{"compound": "ScHf4N4", "space_group": "I4/m", "method": "PBEsol", "lowest ω_opt(Γ) (< 0 if imaginary) [cm^-1]": 139.2}
{"compound": "CoPSe", "space_group": "P213", "system": "on the lattice of RhPSe", "method": "PET-OMat-S (machine-learned potential)", "lowest ω_opt(Γ) (< 0 if imaginary) [cm^-1]": 137.7}